With r²SCAN, we obtain for ZrTiTa₂Nb₄Ge₄ in No. 25 a ρ of 9.268 g/cc, a nearest-neighbor distance averaged over all atoms of 2.666 Å, a cell length a of 3.945 Å, a unit-cell edge length b of 7.194 Å, a lattice parameter c of 7.343 Å and a mean Nb-site bond distance (CN = 8) of 2.716 Å.